DFT results

PBE+D3(BJ) gives trigonal InGa₂P₃ (P3m1, #156) (remark: doubtful: it includes the strain energy of another functional's geometry) an E_f of -0.29 eV per atom. PBE+D3(BJ) gives a sheet of TiSSe (P3m1) (1 layer) an E_f of -1.16 eV per atom. r2SCAN meta-GGA predicts that orthorhombic CdZnO₂ (Cmmm, #65) has an E_f of -1.36 eV per atom. GGA-PBE predicts that cubic AlRe₃ (Fm-3m, #225) has an E_f of -0.01 eV per atom. r2SCAN meta-GGA gives orthorhombic ZrTaIr₂Si₂ (Pmn2₁, #31) an E_f of -1.02 eV per atom. DFT-LDA predicts that rhombohedral scandium aluminate (R3c, #161) (remark: doubtful: it includes the strain energy of another functional's geometry) has an E_f of -3.62 eV per atom. r2SCAN meta-GGA gives a 2D sheet of 2H-tantalum disulfide (number of layers: 1) (remark: doubtful: it includes the strain energy of another functional's geometry) an E_f of -1.20 eV per atom. GGA-PBEsol predicts that AgAlTe2 (I-42d) has an E_f of -0.30 eV per atom. SevenNet-0 (machine-learned potential) gives orthorhombic Be₃ZnO₄ (Amm2, #38) an E_f of -2.35 eV per atom. GGA-PBEsol predicts that trigonal InGa₃Al₂Sb₆ (P3m1, #156) has an E_f of -0.09 eV per atom. GGA-PBE predicts that hexagonal ZrWN₂ (P-6, #174) has an E_f of -1.00 eV per atom. GGA-PBE predicts that tetragonal MgCd₄S₄Te (I-4m2, #119) has an E_f of -0.73 eV per atom. r2SCAN meta-GGA predicts that trigonal Cd₃Hg₂ZnTe₆ (P3m1, #156) has an E_f of -0.42 eV per atom. LAK predicts that monoclinic Zr₃Ta₄C₇ (C2/m, #12) (remark: doubtful: it includes the strain energy of another functional's geometry) has an E_f of -0.83 eV per atom. PET-MAD-S 1.6 (machine-learned potential) gives Tl3Zn (Imm2) an E_f of 0.12 eV per atom. PBE+D3(BJ) predicts that a 2D sheet of monoclinic Bi₅SbSeTe₈ (Cm, #8) (number of layers: 1) has an E_f of -0.14 eV per atom. PBE+D4 predicts that InGaC3N6 (R3c) (remark: doubtful: it includes the strain energy of another functional's geometry) has an E_f of -0.02 eV per atom. MACE-MPA-0 (machine-learned potential) gives orthorhombic Cs₂Pd₃Se₄ (Fmmm, #69) an E_f of -0.76 eV per atom. GGA-PBE gives orthorhombic Cu₂InAl₃ (Fmm2, #42) (remark: doubtful: it includes the strain energy of another functional's geometry) an E_f of -0.03 eV per atom. rSCAN gives anatase-type zirconia (I4₁/amd, #141) (remark: doubtful: it includes the strain energy of another functional's geometry) an E_f of -3.77 eV per atom. Experimentally, ZrO2 (phase not stated) has a formation enthalpy of -1080 kJ/mol (298 K). GGA-PBEsol gives Y2Al3SnSi (Cm) an E_f of -0.51 eV per atom. PET-MAD-S 1.6 (machine-learned potential) predicts that monoclinic Ga₅P₂As₂Sb (Cm, #8) has an E_f of -0.40 eV per atom. DFT-LDA predicts that AlCu (P4/mmm) (remark: doubtful: it includes the strain energy of another functional's geometry) has an E_f of -0.16 eV per atom. In the lab, AlCu (C2/m) shows a formation enthalpy of -9.8 kcal/mol (298 K). PET-OMat-S (machine-learned potential) predicts that monoclinic RuCoSi₂ (P2₁, #4) has an E_f of -0.59 eV per atom. GGA-PBEsol gives cubic Ni₂AgTe₄ (Fd-3m, #227) (remark: doubtful) an E_f of -0.11 eV per atom. DFT-LDA gives a 2D sheet of r-boron nitride (number of layers: 1) an E_f of -1.51 eV per atom. GGA-PBE gives monoclinic Mg₃ZnGe₄O₁₂ (C2, #5) an E_f of -2.00 eV per atom. PBE+D4 predicts that Ga3AlSb4 (Cm) (remark: doubtful: it includes the strain energy of another functional's geometry) has an E_f of -0.10 eV per atom. PET-OMAD-S (machine-learned potential) predicts that KNa3In4Te8 (P422) has an E_f of -0.58 eV per atom. DFT-LDA gives orthorhombic Fe₂CoAu (Pmmm, #47) (remark: doubtful: it includes the strain energy of another functional's geometry) an E_f of 0.19 eV per atom. GGA-PBE gives FeAlGaF9 (P3m1) an E_f of -2.74 eV per atom. GGA-PBE predicts that tetragonal NaLaHf₂O₆ (I-42m, #121) has an E_f of -3.25 eV per atom.